We ran LAK on r2SCAN geometries on an O atom (bonded to 3 In and 1 Zn; 3.08 Å from the defect) at an O vacancy holding one H (charge +1; as H on metal; the missing O was bonded to 1 In and 2 Zn; nearest metals Zn at 1.8 Å, In at 2.2 Å, Zn at 2.3 Å, In at 2.8 Å and Ga at 3.1 Å) in amorphous InGaZnO₄ quenched at 270 K/ps (remark: such values missed their lab check; a learned potential made the glass; includes a lasting rearrangement of the glass; the sign means little, as η is near 1) and found that its quadrupole coupling C_Q of ¹⁷O is -1.85 MHz.